Calculated properties

Formula; Symmetry; System; Theory; Remark; ¹⁴N nuclear quadrupole coupling constant [MHz]; Atomic spin population (Voronoi partitioning) [electrons]
wurtzite AlN; -; platinum on the aluminum site, charge 0, spin 3/2, about C3v symmetry, nucleus: N with 4 Al at 1.89 to 1.91 Å, 3.11 Å from the atom with the most spin; r²SCAN on HSE06 geometries; -; 0.06; 0.030
alpha-GaN; -; palladium on the gallium site, charge +1, spin 1, about C3v symmetry, nucleus: N with 3 Ga at 1.94 to 1.98 Å and 1 Pd at 2.06 Å, 2.06 Å from the atom with the most spin, mean of 3 alike; r²SCAN on HSE06 geometries; -; 1.60; 0.314
B1 N1; F-43m; silicon on the boron site paired with a hydrogen interstitial defect, charge +1, spin 1/2, about C3v symmetry, nucleus: N with 3 B at 1.56 to 1.59 Å and 1 Si at 1.70 Å, 1.97 Å from the atom with the most spin, mean of 3 alike; r²SCAN on HSE06 geometries; this charge is never the stable one; -0.62; 0.054